According to r²SCAN, Ho3GaS6 (Cmc21) (at 600 K) has a percentage ratio of third-order to harmonic forces under classical thermal sampling of 25, a percentage share of four-phonon interactions in the scattering of heat-conducting phonons of 9 and a percent of lattice heat conduction due to interband phonon tunneling of 16.
At the r²SCAN+U level, BaVOF4 (Fdd2) (at 300 K) shows a κ_ph of 0.93 W/mK, a κ_L (isotopically pure) of 0.93 W/mK, a lattice thermal conductivity at a grain size of 100 nm of 0.87 W/mK, a lattice thermal diffusivity of 0.38 mm²/s, a ρc_v of 2.41 MJ/(m³ K) and a mode-heat-capacity-weighted average anharmonic linewidth as a percentage of frequency of 5.8.
At the r²SCAN level, Ti3ZnN (Cmcm) shows a r.m.s. amplitude of vibration of nitrogen parallel to the a axis at 298 K of 0.061 angstrom, an rms vibrational amplitude of N in the b direction at 298 K of 0.067 angstrom and a N c-axis RMS displacement at 298 K of 0.063 angstrom.
According to r²SCAN, CaBiO(CO3)F (Pcca) has an E_above_hull of 0.0 meV per atom, an E_coh of 5.32 eV atom⁻¹, a density of 5.86 g/cm3 and a formation energy with SOC of -2.227 eV atom⁻¹. Experimentally, CaBiO(CO3)F (kettnerite) has a density of 5.8 g/cm³.
At the HSE06 + SOC level, electrons in AgMg2AlS4 (I-42m) shows a maximum PF/τ at 900 K with a Seebeck coefficient of at least 100 μV/K in magnitude of 11 ×10¹⁰ W/(m K² s).
According to r²SCAN, Sr4ZrN4 (P-1) has an rms atomic displacement of strontium per Cartesian direction at 0 K of 0.042 angstrom, an rms atomic displacement of zirconium per Cartesian direction at 0 K of 0.034 angstrom and an rms atomic displacement of nitrogen per Cartesian direction at 0 K of 0.064 angstrom.
According to r²SCAN + SOC, Bi3ScS6 (P21/m) (remark: The undoped crystal's own electrons and holes change the coefficient by 10 μV/K or more up to 10¹⁹ per cm³ at 900 K, and the second set's often at heavier doping and lower temperature too. Those values hang on the gap, and on giving electrons and holes the same relaxation time. r2SCAN usually makes a gap too narrow. HSE06 gives these bands a gap of 1.07 eV) has an intrinsic carrier concentration at 600 K of 5.4e+16 cm⁻³ and an intrinsic carrier concentration at 900 K of 1.4e+18 cm⁻³.
At the r²SCAN+rVV10 level, In6Se7 (P21/m) shows an rms atomic displacement of indium per Cartesian direction at 0 K of 0.046 angstrom and an rms atomic displacement of selenium per Cartesian direction at 0 K of 0.045 angstrom.